Simulation summary

1. bare AlN (10-10) substrate, surface N atom (bonded to 3 Al, and to Al of the adsorbate; level with the adsorbate-free surface's top heavy atom; one of 2 alike) beside intact adsorbed AlCl3, adsorption density 1.08 nm⁻²: r²SCAN on r²SCAN+rVV10 geometries (remark: at best metastable, as a reacted form is lower) Bader effective charge of nitrogen in the ground state -2.38 e, net Bader charge of the core-ionized nitrogen atom, core-hole charge included -1.76 e
2. β-Si3N4 (0001) facet functionalized with NH2 at 6.0/nm² and NH at 6.0/nm², surface N atom (bonded to 2 H and Si, and to Al of the adsorbate; donating an H bond to N; level with the adsorbate-free surface's top heavy atom) beside intact adsorbed AlMe3, adsorption density 0.67 nm⁻²: r²SCAN on r²SCAN+rVV10 geometries Bader effective charge of nitrogen in the ground state -1.72 e, net Bader charge of the core-ionized nitrogen atom, core-hole charge included -1.51 e
3. amorphous SiO2 with 4.1 Si-CH3 per nm², N atom (in a molecule with no bond to the surface; bonded to C and N) of intact adsorbed 1,2,4-triazole, coverage 0.69 per nm²: r²SCAN on r²SCAN+rVV10 geometries (remark: one small patch, and a learned potential made the glass) Bader effective charge of nitrogen in the ground state -0.72 e, net Bader charge of the core-ionized nitrogen atom, core-hole charge included -0.73 e, adsorbate's uptake of Bader electrons in response to core ionisation (overstates the charge transfer) 0.10
4. a-HfO2 with OH coverage of 6.7 nm⁻², N atom (bonded to 2 C and Zr, and to Hf of the surface) of intact adsorbed Zr(NMe2)4, adsorption density 0.84 nm⁻²: r²SCAN on r²SCAN+rVV10 geometries (remark: one small patch, and a learned potential made the glass; at best metastable, as a reacted form is lower; a bond of the surface opens) Bader effective charge of nitrogen in the ground state -1.28 e, net Bader charge of the core-ionized nitrogen atom, core-hole charge included -1.22 e, adsorbate's uptake of Bader electrons in response to core ionisation (overstates the charge transfer) 0.16
5. cubic elemental silicon (Si) (space group Fd-3m, cubic), cleavage along a (111) plane doped with N at Si sites, N in the uncleaved crystal, N areal density 1.95 nm⁻², i.e. 1 per 4 primitive 2D cells, uncharged cell, interlayer spacing 2.36 Å at the cut: r2SCAN N Bader charge -2.18 e, minimum N-Si distance 1.828 Å, N site moment, m(N) 0.06 μ_B, sheet-normal dilatation -0.23 Å
6. wurtzite GaN (space group P63mc), P on N's site next to interstitial N, charge +1: r2SCAN QTAIM charge of a single N atom 3.9 Å away from the defect centre -1.59 e, QTAIM charge of a single Ga atom 5.0 Å away from the defect centre 1.60 e
7. orthorhombic titanium monosilicide (TiSi) (space group Pnma, orthorhombic), V_Ti–N complex, N adjacent to 2 Si and 3 Ti: r2SCAN N Bader charge -1.96 e, Bader atomic volume of nitrogen 12.7 Å^3
8. clean (0001) surface of cobalt, N atom (bonded to 2 H and C, and to Co of the surface) of intact adsorbed aniline, adsorption density 1.19 nm⁻²: r²SCAN on r²SCAN+rVV10 geometries Bader effective charge of nitrogen in the ground state -1.27 e, net Bader charge of the core-ionized nitrogen atom, core-hole charge included -1.30 e, adsorbate's uptake of Bader electrons in response to core ionisation (overstates the charge transfer) 0.66
9. H/Ru(0001) (1 ML, fcc hollow), N atom (in C7H20NSi, which has no bond to the surface; bonded to H, 2 C and Si) of reacted SiMe3(NEt2) (turned into C7H20NSi (with H from the slab, with no bond to the surface)), adsorption density 0.99 nm⁻²: r²SCAN on r²SCAN+rVV10 geometries (remark: other products may be lower) Bader effective charge of nitrogen in the ground state -1.39 e
10. c-boron nitride, C atom occupying a N lattice site next to a vacant N site, defect charge of 0: r2SCAN mean Bader charge per atom for 2 N atoms lying 2.8 Å from the defect center -2.21 e, mean Bader charge per atom for 2 N atoms lying 3.3 Å from the defect center -2.21 e, mean Bader charge per atom for 2 N atoms lying 3.4 Å from the defect center -2.21 e, QTAIM charge of a single N atom 3.8 Å away from the defect centre -2.21 e
11. a-Al2O3 with OH coverage of 7.2 nm⁻², N atom (bonded to 2 C and Al, and to Al of the surface) of intact adsorbed Al(NMe2)3, adsorption density 0.90 nm⁻²: r²SCAN on r²SCAN+rVV10 geometries (remark: one small patch, and a learned potential made the glass; the surface is metastable, as it has a lower form; at best metastable, as a reacted form is lower; a bond of the surface opens) Bader effective charge of nitrogen in the ground state -1.50 e, net Bader charge of the core-ionized nitrogen atom, core-hole charge included -1.32 e, adsorbate's uptake of Bader electrons in response to core ionisation (overstates the charge transfer) 0.12
12. bare NiAl (110) substrate, N atom (bonded to 2 H, and to Al and Ni of the surface) of intact adsorbed NH2, adsorption density 1.08 nm⁻²: r²SCAN on r²SCAN+rVV10 geometries Bader effective charge of nitrogen in the ground state -1.50 e, net Bader charge of the core-ionized nitrogen atom, core-hole charge included -1.40 e, adsorbate's uptake of Bader electrons in response to core ionisation (overstates the charge transfer) 0.44
13. Si2N2O (space group Cmc21), F on O's site next to a vacancy of O, charge -1, atom: N with 3 Si at 1.72 to 1.93 Å, 2.6 Å from the defect: r2SCAN ground-state partial charge on nitrogen from Bader analysis -2.26 e, N Bader charge variation ΔQ with respect to the perfect lattice 0.05 e
14. cubic molybdenum (Mo) (space group Im-3m, cubic), vacancy-trapped nitrogen, N coordinated by 5 Mo: r2SCAN N Bader charge -1.38 e, Bader atomic volume of nitrogen 10.0 Å^3
15. bare TiN (100) substrate, N atom (bonded to 3 H, and to Ti of the surface) of intact adsorbed NH3, adsorption density 0.86 nm⁻²: r²SCAN on r²SCAN+rVV10 geometries Bader effective charge of nitrogen in the ground state -1.26 e, net Bader charge of the core-ionized nitrogen atom, core-hole charge included -1.51 e, adsorbate's uptake of Bader electrons in response to core ionisation (overstates the charge transfer) 0.88
16. (2×2)-O_fcc/Ir(111) at θ_O = 0.25, N atom (bonded to 2 H and N; donating an H bond to O) of intact adsorbed N2H4, adsorption density 0.98 nm⁻²: r²SCAN on r²SCAN+rVV10 geometries Bader effective charge of nitrogen in the ground state -0.78 e, net Bader charge of the core-ionized nitrogen atom, core-hole charge included -0.96 e, adsorbate's uptake of Bader electrons in response to core ionisation (overstates the charge transfer) 0.45